First-principles data

At the DFT-PBEsol level, Al1 Mn1 V4(110) surface [P4/mmm, No. 123] (thickness t = 6.3 Å) (remark: doubtful) shows a net magnetization of 0.26 μB/atom.

According to DFT-r2SCAN, a neutral vacant silicon site (Vac_Si) (next to 1 Hf, 4 Mo and 5 Si) in Hf1 Mo2 Si8 W1 [Cmmm, No. 65] (calculated in a cell of 24 atoms) has a mean radial shift ⟨Δr⟩ of the defect's first neighbours (negative if inward) of 0.017 Å and a greatest distance moved by any host atom of 0.124 Å.

According to DFT-PBEsol, Sb substituting for Se in Gd5Se2O10Br3 [C2/m] (1 in 4) (remark: doubtful) has a ΔE_sub of -0.20 eV.

At the r²SCAN+D3(BJ) level, Mg4 Nb1 Rh5(101) surface [P4/mmm, No. 123] (thickness t = 12.2 Å) shows an average DOS within approximately ±0.2 eV of the Fermi level of 0.566 states/eV per atom.

At the HISS level, Cs2 F4 O2 W1(010) surface [C2/m, No. 12] (thickness t = 9.2 Å) shows an electron affinity (EA) of 2.72 eV.

At the HSE06+D3 level, pyrophyllite dehydroxylate (Al2Si4O11) shows a calculated band-gap energy of 6.15 eV.

According to DFT (LDA), a neutral vacant nitrogen site (Vac_N) in Ge1 Hf4 In1 N2 [P-6m2, No. 187] (calculated in a cell of 32 atoms) has an average DOS within approximately ±0.4 eV of the Fermi level of 0.451 states/eV per atom.

At the vdW-DF3-opt1 level, Ca1 Ir1 Rh1 Sn2(100) surface [P4/nmm, No. 129] (thickness t = 6.6 Å) (remark: doubtful: it includes the strain energy of another functional's geometry) shows a surface energy σ of 1.18 J m-2.

According to DFT-HSE06, C1 N2 Nb6(10-10) surface [P-31m, No. 162] (thickness t = 9.2 Å) (remark: doubtful: it includes the strain energy of another functional's geometry) has a surface energy σ of 2.86 J m-2.

At the vdW-DF-cx level, substitutional oxygen on the chlorine site (O_Cl) in Cl6 Mn1 Rb2 [Fm-3m, No. 225] (sublattice concentration 1/24) shows a calculated largest energy gap near the Fermi level of 0.768 eV and a calculated electronic gap between occupied and empty levels of 0.000 eV.

At the DFT-HSE06 level, a neutral Au-on-Mg antisite in Mg2Y3Au3Zn [Cm] (27-atom cell, from the pure elements) (remark: doubtful: it includes the strain energy of another functional's geometry) shows a formation energy of -0.43 eV.

According to DFT-HSE06, a neutral Sn vacancy (4-fold site) in Au2Sn3 [P63/mmc] (40-atom cell, Sn-rich) (remark: doubtful: it includes the strain energy of another functional's geometry) has a formation energy of 0.45 eV.

At the DFT-PBEsol level, a (001)-cut slab of O2 Ti5 (thickness of about 8 Å, with substitution of the outermost Ti by Zr) shows an average nearest-neighbor distance ⟨dNN⟩ of 2.032 Å, a height difference Δz between the highest and lowest atoms of 7.082 Å and a nearest-neighbor distance between a substituted site and the rest of the film of 2.185 Å.

According to DFT-HSE06, As1 Ni2 [Fm-3m, No. 225] has an average DOS within approximately ±0.4 eV of the Fermi level of 0.618 states/eV per atom.

According to DFT-HSE06, F3 In2(110) surface [C2/m, No. 12] (thickness t = 8.2 Å) has an average nearest-neighbor distance ⟨dNN⟩ of 2.187 Å, a vertical distance between the film's topmost and bottommost nuclei of 7.519 Å and a minimum interatomic distance of 2.095 Å.

At the rev-vdW-DF2 level, Ag4 Au4 Ga1 Sn15 [P1, No. 1] shows an average DOS within approximately ±0.4 eV of the Fermi level of 0.442 states/eV per atom.

According to DFT-PBEsol, Sc8ZrN6 [R-3] has a C33 of 232.3 GPa, a C44 of 45.66 GPa and a polycrystalline Poisson's ratio ν (Hill average) of 0.252.

At the WC level, a neutral Zn vacancy (site 2 of 2) in Mg3Cd3Zn2S8 [P-4] (32-atom cell) shows a net μ_spin per cell of 2 μB and a largest single-site spin moment (m_max) of 0.471 μB.

At the rMGGAC level, substitutional germanium on the silicon site (Ge_Si) in Li4 Pt3 Si1 [R32, No. 155] (sublattice concentration 1/4) shows an average DOS within approximately ±0.4 eV of the Fermi level of 0.255 states/eV per atom.

According to PET-OMat-S (machine-learned potential), Al1 Co2 Si1 [Fm-3m, No. 225] has a cell volume per atom of 11.1 A^3/atom.

According to r²SCAN+SOC, Ru1 Sc2 Sn1(110) surface [P4/mmm, No. 123] (thickness t = 9.1 Å) has a calculated band-gap energy of 0.00 eV.

At the vdW-DF2 level, Bi1 Te1 U1(100) surface [P4/nmm, No. 129] (thickness t = 8.7 Å) shows an average DOS within approximately ±0.2 eV of the Fermi level of 1.201 states/eV per atom, a spin polarisation of the electronic states near the Fermi level of 67.09 % and a largest single-site spin moment (m_max) of 2.589 μB.

According to PET-OMat-S (machine-learned potential), Co1 Cu1 Ge2 Hf2 [P3m1, No. 156] (remark: without LO-TO splitting) has an ω_max(Γ) of 252 cm⁻¹.

According to DFT-PBEsol, Mg4 Sr1(110) surface [I4/m, No. 87] (thickness t = 20.3 Å) has a WF of 3.72 eV.

At the DFT-HSE06 level, a neutral gallium antisite on the yttrium site (Ga_Y) in Cu2 Ga1 Y2 [C2/m, No. 12] (35 atoms per supercell, pure elements as reference) (remark: doubtful: it includes the strain energy of another functional's geometry) shows a formation energy of 0.16 eV.

According to evGW0@r²SCAN, a 2D slab of Ge4 S1 Se2 Te1 [Pm, No. 6] (1 monolayer) has a calculated lowest direct band-gap energy E_dir of 2.510 eV.

At the DFT-HSE06 level, Au1 Rh2 Y5 [Fmmm, No. 69] shows an average DOS within approximately ±0.4 eV of the Fermi level of 0.672 states/eV per atom.

According to MS-PBEl, S5 Se3 V2 W2 [P3m1, No. 156] has an average DOS within approximately ±0.4 eV of the Fermi level of 0.162 states/eV per atom, a spin polarisation of the electronic states near the Fermi level of -42.41 % and a largest single-site spin moment (m_max) of 1.003 μB.

At the MACE-MPA-0 (machine-learned potential) level, Sn4Ge6S2Te5Se3 [Pm] shows an enthalpy of formation of -0.23 eV/atom.

According to DFT-PBEsol, P1 Rh1 Se1 [P213, No. 198] has a cell volume per atom of 16.2 A^3/atom.

At the HISS level, P1 Rh1 Ta1(001) surface [Pnma, No. 62] (thickness t = 10.7 Å) shows a WF of 4.38 eV.

According to SCAN, magnesium metagermanate ilmenite(10-11) surface (thickness t = 4.1 Å) (remark: doubtful: it includes the strain energy of another functional's geometry) has a surface energy σ of 1.34 J m-2.